Simulation summary

r²SCAN+rVV10 gives the etch step (*Ge)(*Si)(*SiH)SiF + HF(g) → (*Ge)(*SiH)SiF2 + *SiH (HF breaking the Si-Si back bond; Ge in place of one of the site's Si neighbours) on (2×1)-reconstructed Si(100) carrying one H on every dimer atom (lateral cell area of 1.18 nm²) a Si-F distance of the newly formed bond in the product of 1.60 Å and a Si-H distance of the newly formed bond in the product of 1.49 Å.
ωB97M-V//r²SCAN+rVV10 gives TaF5 on clean α-Al2O3(0001) (molecular adsorbate, areal density 0.73 nm⁻²) (remark: not checked against measurements; counts from the monomer, though the vapour can be largely dimers) an adsorbate binding energy Eb (more negative = stronger binding) of -4.54 eV.
RPBE ΔSCF on r²SCAN+rVV10 geometries predicts that an O atom (bonded to C and Ti) of intact adsorbed Ti(OMe)4 on pristine RuAl (110) facet (θ = 1.00 nm⁻²) (remark: its lab check passed, but had no case like this) has an O 1s BE (vs. EF, one-point calibration to experiment) of 530.92 eV.
r²SCAN+rVV10 predicts that individual Ir atom on a free-standing 1H-MoS2 membrane with a defect cut from its upper face by removing one Mo and three S atoms bonded to it (transition state for permeation through the layer) (remark: the spin state depends on the k-mesh; the top is a crossing of two electronic states) has a Hirshfeld spin moment of Ir of 0.14 Bohr magnetons and a total magnetic moment of 1 Bohr magnetons.
ωB97X-D3(BJ) gives gaseous LaCl3(NH3)⁻ (doublet, anion of: amminetrichlorolanthanum) a shortest central atom–ligand distance d(La–Cl) of 2.691 Å, a longest centre–ligand distance r_max(La–Cl) of 2.703 Å, a distance between the lanthanum and nitrogen atoms of 2.719 Å, a smallest Cl–La–Cl bond angle of 108 deg, a θ_max(Cl–La–Cl) of 118 deg and a smallest angle subtended at lanthanum by its chlorine and nitrogen neighbours of 75 deg.
ωB97M-V/C-PCM//B3LYP-D4 with no outer waters and a literature proton hydration energy predicts that the acid dissociation [Ti(C4H4O6)(OH)2(H2O)2] ⇌ [Ti(C4H3O6)(OH)2(H2O)]⁻ + H2O + H⁺ in aqueous solution (ligand, in any protonation state: L-tartrate) (remark: the same calculation in ωB97M-V/SMD missed its lab check) has a pK_a at 25 °C of -1.3.
HSE06-D3(BJ)//r²SCAN+rVV10 predicts that the etch step (*Ge)2(*GeH)SiH + HF(g) → (*Ge)2SiHF + *GeH2 (HF breaking the Si-Ge dimer bond) on Si0.5Ge0.5(100)-(2×1), with one H on each dimer atom (initial Si site coordination: 1 H at 1.49 Å + 3 Ge at 2.38/2.39/2.44 Å, A_cell = 1.22 nm²) (remark: r2SCAN+rVV10 missed its lab check on barriers; one random arrangement of the alloy) has an activation energy Ea, referenced to the adsorbed state of 1.54 eV, a ΔETS (relative to the separated reactants) of 1.36 eV, a reverse activation energy of 2.35 eV and a max_(i<j) (Ej − Ei) along the reaction path of 1.54 eV.
ωB97M-V//ωB97X-D3(BJ) predicts that the gas-phase dissociation Hf(OtBu)2⁺ → Hf(OtBu) + OtBu⁺ (rearranged) (remark: not checked against measurements) has a 0 K dissociation energy of 5.08 eV.
rev-vdW-DF2//r²SCAN+rVV10 gives the etch step (*O)2Si(OH)2 + H3PO4(g) → (*O)Si(OH)2(OPO(OH)2) + *OH (H3PO4 breaking the Si-O back bond) on α-quartz SiO2(0001) with 9.7 geminal silanols per nm² (1.44 nm² cell) (remark: not checked against measurements) an adsorption energy E_ads before reaction (negative = exothermic) of -0.96 eV, a relative energy of the product (separated reactants = 0) of 0.14 eV and a product energy relative to the separated reactants at the best site found of -0.39 eV.
HSE06 on r²SCAN geometries gives an O atom (bonded to 3 In and 1 Zn; 2.43 Å from the defect) at interstitial H (charge -1; as H on metal; nearest metals In at 1.8 Å, In at 2.0 Å, In at 2.9 Å, In at 2.9 Å and In at 3.0 Å) in amorphous In-Zn-O with In:Zn = 1:1 (remark: such values missed their lab check; a learned potential made the glass; usually not the lowest form at this charge; the sign means little, as η is near 1) an electric quadrupole coupling constant C_Q of the O-17 nucleus of -1.62 MHz.
rev-vdW-DF2//r²SCAN+rVV10 predicts that the reaction [C2H5O]* + HfCp2Me2 → Me* + [C2H5O]Hf(C5H5)2Me (HfCp2Me2 = bis(cyclopentadienyl)dimethylhafnium) at a full inhibitor layer of ethanol (bound by EtOH → C2H5O* + ½ H2; 6.7 per nm²), less one molecule per cell, on clean (110) surface of tungsten (lateral cell area: 1.48 nm²) (remark: not checked against measurements; the reference layer relaxed to a lower form; the separated products may be too high) has a reaction energy from the separated reactants to the separated products of 0.16 eV.
rev-vdW-DF2 gives the surface reaction CH3C(O)2CHC(C)O_ads → CH3C(CH)(O)O_ads + CCO_ads over Ru(10-11) (remark: this method missed its lab check) an activation barrier relative to the adsorbed reactant of 1.18 eV.
HSE06 on r²SCAN geometries predicts that an O atom (bonded to 2 In and 1 Ga; 2.99 Å from the defect) at an O vacancy (charge 0; the missing O was bonded to 2 In and 2 Zn; nearest metals In at 1.5 Å, Zn at 2.3 Å, In at 2.3 Å, Zn at 3.3 Å and Ga at 3.4 Å) in InGaZnO4 (amorphous, low density, 5.24 g/cm³) (remark: such values missed their lab check; a learned potential made the glass) has an electric quadrupole coupling constant C_Q of the O-17 nucleus of 5.56 MHz.
scalar-relativistic r²SCAN predicts that a free pair of neutral titanium and iridium atoms (best candidate found for the electronic ground state) has an energy of the highest occupied orbital at an internuclear distance of 0.3 Å of -5.09 eV, an energy of the highest occupied orbital at an internuclear distance of 0.35 Å of -5.35 eV, an energy of the highest occupied orbital at an internuclear distance of 0.4 Å of -4.74 eV, an energy of the highest occupied orbital at an internuclear distance of 0.45 Å of -2.53 eV, an energy of the highest occupied orbital at an internuclear distance of 0.5 Å of -2.62 eV and an energy of the highest occupied orbital at an internuclear distance of 0.6 Å of -2.43 eV.
HSE06 on r²SCAN geometries predicts that an O atom (bonded to 1 In and 3 Zn at 2.01 to 2.12 Å) in amorphous In-Zn-O with In:Zn = 1:5 (pristine structure from quench run 2) (remark: such values missed their lab check; a learned potential made the glass; the sign means little, as η is near 1) has an electric quadrupole coupling constant C_Q of the O-17 nucleus of 2.94 MHz.
ωB97M-V/C-PCM//B3LYP-D4 gives the Hf(OH)3-NH2 + HF2⁻ reaction in water (Hf–N cleavage, cluster model of an oxidized Hf nitride surface) (1 M etchant, 3 more waters treated explicitly, bond from the metal to the incoming group forms first) (remark: this method missed its lab check; the change with temperature is unreliable; the metal has fewer neighbors than in many solids, so may react far more easily than its film; the metal may hold too few waters; ωB97M-V's barriers on metals are below measured ones) a log10 of the reaction rate per bond in 1/s from the Eyring equation at 80 °C with 1 M etchant of 3.2.
r²SCAN+rVV10 gives HfCl4 adsorbed on a full inhibitor layer of butanal (bound by butanal + H* → C4H9O*; 3.0 per nm²) on hydroxylated monoclinic ZrO2(-111), with 4.5 bridging OH per nm² (1.33 nm² cell) (remark: not checked against measurements) a molecular adsorption energy, E(surface + molecule) − E(surface) − E(molecule) of -1.56 eV.
r²SCAN on HSE06 geometries gives interstitial carbon in β-Si3N4 (charge -1, spin 1/2, about Cs symmetry, nucleus: Si with 4 N at 1.73 to 1.74 Å, 4.8 Å from the atom with the most spin, mean of 2 alike) a net spin within the atom's Voronoi cell of 0.001 electrons.
PBE0-D3(BJ)//ωB97X-D3(BJ) predicts that the gas-phase oxidative addition Ru(CH3)Cp(CO) + HI → RuH(CH3)CpI(CO) (remark: the same calculation in ωB97M-V missed its lab check on transition metals' reaction enthalpies) has an enthalpy change of the reaction at 298 K of -147.3 kJ/mol.
r²SCAN on r²SCAN+rVV10 geometries predicts that an F atom (bonded to S; F-S 1.56 Å; one of 2 alike) of gaseous sulfur tetrafluoride (SF4) (molecule in isolation) has an atoms-in-molecules (AIM) charge on F in the ground state of -0.67 e and a Bader charge of F with the core hole (hole charge included) of 0.05 e.
r²SCAN gives Co at the Cu(111)/C-terminated 3C-SiC(-1-1-1) coincidence interface (solute occupying the most open Cu site, one per 0.72 nm², surface cells matched 13:9, rotated by 13.9°, SiC strained -1.4% and -1.4%) (remark: not checked against measurements; an idealized interface, with no sites tried inside the SiC) a segregation energy relative to a substitutional site in bulk Cu (negative = favorable segregation) of 0.03 eV.
ωB97M-V//ωB97X-D3(BJ) gives the gas-phase dissociation SnH3(NMe2)⁺ → SnH2(NMe2) + H⁺ (remark: not checked against measurements) a 0 K dissociation energy of 8.99 eV.
r²SCAN gives an O atom (bonded to 4 In; 3.23 Å from the defect) at interstitial H (charge +1; as a hydroxyl; nearest metals Ga at 2.4 Å, In at 2.5 Å, Ga at 2.5 Å, In at 2.6 Å and In at 3.3 Å) in amorphous In-Ga-O with In:Ga = 3:1 (remark: not checked against measurements; a learned potential made the glass; without the cell's charged background, about 0.2 eV higher per unit of positive charge; with the core hole its sign may differ) an initial-state contribution to the O 1s binding energy shift from the average over O atoms in the defect-free film of -0.09 eV and an initial-state ΔBE(O 1s) vs. the same atom without the defect of 0.00 eV.
r²SCAN-D4//ωB97X-D3(BJ) predicts that the gas-phase ion-pair formation e⁻ + AlH3(NCMe) → AlH2(NCMe)⁺ + H⁻ + e⁻ (NCMe: acetonitrile) (remark: not checked against measurements) has a thermochemical reaction threshold ΔE(0 K) of 8.14 eV.
harmonic transition-state theory on r²SCAN+rVV10//rev-vdW-DF2 gives Al(C2H5)2I* → Al(C2H5)2* + I* on the Al-terminated θ-CuAl2(001) surface (remark: the same calculation in rev-vdW-DF2 missed its lab check on barriers) a log10 k_fwd (s⁻¹) at 200 °C of 10.0, a log10 k_fwd (s⁻¹) at 300 °C of 10.4, a log10 k_fwd (s⁻¹) at 400 °C of 10.7, a log10 kb (s⁻¹ per site, unit coverages) at 300 °C of 10.8 and a reactive sticking coefficient at 300 °C (log10) of 0.0.
r²SCAN-D4//ωB97X-D3(BJ) gives the gas-phase dissociation Mg(EtCp) → Mg + EtCp (remark: not checked against measurements) a bond dissociation energy D_0 of 2.00 eV.
LAK on r²SCAN geometries predicts that a Ga atom (neighbours O at 1.85, 1.86, 1.86 and 2.00 Å; nearest metal In at 3.15 Å; 2.04 Å from the defect) at an O vacancy (charge +1; the missing O was bonded to 3 Ga; nearest metals Ga at 1.8 Å, Ga at 2.0 Å, Ga at 2.2 Å, Zn at 2.9 Å and Ga at 2.9 Å) in amorphous In-Ga-Zn oxide (In:Ga:Zn = 1:4:1) (remark: not checked against measurements; a learned potential made the glass; it may ionize in a larger cell; the isotropic part lacks core polarization; this form is never the stable one in HSE06) has a ⁶⁹Ga Fermi-contact hyperfine constant of 139 MHz, a smallest-magnitude ⁶⁹Ga A-tensor principal value of 136 MHz, a principal ⁶⁹Ga HFCC (middle in magnitude) of 136 MHz and a ⁶⁹Ga hyperfine principal value (largest in magnitude) of 144 MHz.
PBEsol on rescaled r²SCAN geometries (VASP) predicts that substitutional Zn on the Ga sublattice at an anti-phase boundary on (110) in GaAs (No. 216) (after in-plane rigid-body translation from the ideal structure, charge state -1, relative to the same site in the bulk) (remark: not checked against measurements) has an E_site at d = 0.9 Å from the fault center (neighbors: 1 Ga, 3 As) of 0.187 eV and an E_site at d = 3.0 Å from the fault center (next to 4 As) of -0.051 eV.
r²SCAN gives antipolar orthorhombic Pbca HfO2 with an aluminum cation fraction of 6.25% and a compensating oxygen-vacancy concentration of 1.56% of O sites (film constrained in plane to the (111) net of the polar phase, biaxially strained by 0%, own lowest-energy orientation, alloy modeled by one Hf30Al2O63 SQS) (remark: not checked against measurements) a relative energy with respect to the ferroelectric Pca2_1 film of 2.5 meV per formula unit.
r²SCAN+rVV10 on rescaled rev-vdW-DF2 geometries predicts that the Mo(111) slab with a single B-for-Mo substitution at 2.5 Å depth (remark: the same calculation in rev-vdW-DF2 missed its lab check on pure metals) has a substitution energy of B for Mo (B referenced to gas-phase BH3 minus 3/2 H2, Mo to solid Mo) of 0.14 eV and an impurity segregation energy, E(this site) − E(same site type 5.2 Å deep) of -1.28 eV.
r²SCAN gives hafnium-site cerium in polar orthorhombic HfO2 (No. 29) a closest cerium–oxygen distance, charge state -1 of 2.21 Å, a distance of the Ce atom from the lattice site, charge -1 of 0.12 Å, a closest cerium–oxygen distance, charge state -2 of 2.21 Å and a distance of the Ce atom from the lattice site, charge -2 of 0.17 Å.
r²SCAN predicts that a pair made of indium-site gallium and oxygen-site nitrogen in bixbyite In2O3 (charge -1, C1 symmetry, atom: the defect's N, with 1 Ga and 3 In as neighbours) has an on-site IFC along the stiffest principal axis (rest of the lattice fixed) of 22.2 eV/Å², an intermediate principal value of the onsite force-constant tensor Φii (all other atoms clamped) of 14.3 eV/Å² and an on-site force constant along the softest direction (all other atoms fixed) of 13.1 eV/Å².